DFT results

Pd$_{2}$Ti [I4/mmm, #139], Sn-for-Pd substitution, substitution level 1/18 by PBEsol → substitution energy E$_{sub}$ -0.52 eV